Simulation summary

r2SCAN meta-GGA predicts that Ti4GeBi2 [I4/mcm] has a volumetric mass density of 8.14 g/cm3. r2SCAN meta-GGA predicts that CoFeS3 [Cmc21] has a volumetric mass density of 5.23 g/cm3.